{"compound": "PdKCsH4", "space_group": "I-4m2", "system": "Rb(Cs), 1 out of 4", "method": "GGA-PBEsol", "substitution energy [eV]": -0.07}
{"compound": "MnNaSi2O6", "space_group": "C2/c", "system": "Ni(Mn), 1 out of 4", "method": "optPBE-vdW", "remark": "doubtful: it includes the strain energy of another functional's geometry", "substitution energy [eV]": 2.26}